Computed values

Hg₂VF₈ in C2/m / HSE06 / theoretical band-gap energy: 3.38 eV